Simulation summary

| Crystal | Space group | Functional | Result | lab value |
|---|---|---|---|---|
| ScLaTe$_{3}$ | Pnma, no. 62 | BEEF-vdW | density 5.77 g/cm³ | - |
| Lu$_{3}$NCl$_{6}$ | C2/m, no. 12 | r²SCAN+rVV10 | density 5.31 g/cm³; energy above competing phases 52 meV/atom; cohesive energy 5.12 eV/atom | - |
| Gd2ZnSi2 | P4/mbm | r2SCAN meta-GGA | density 6.96 g/cm³; cohesive energy 4.44 eV/atom; states at Fermi level 0.27 per eV per atom | - |
| V$_{4}$Fe$_{2}$O$_{13}$ | P$\bar{1}$, no. 2 | r²SCAN+U | density 2.49 g/cm³ | V4Fe2O13 (phase not stated): density 3.12 g/cm³ (crystalline phase) |
| ZnSr$_{2}$Sb$_{2}$ | Pmmn, no. 59 | r2SCAN meta-GGA | density 4.99 g/cm³; energy above competing phases 11 meV/atom; cohesive energy 3.04 eV/atom | - |
| RbFeF5 | Cm | r²SCAN+U | density 3.17 g/cm³; energy above competing phases 71 meV/atom | - |
| CaMgSi2O4(OH)4 | P1 | r²SCAN+rVV10 | density 2.83 g/cm³; energy above competing phases 72 meV/atom; cohesive energy 5.22 eV/atom | - |
| AlInAg$_{2}$Se$_{4}$ | I$\bar{4}$, no. 82 | r²SCAN+rVV10 | density 5.40 g/cm³; energy above competing phases 1 meV/atom; cohesive energy 3.55 eV/atom | - |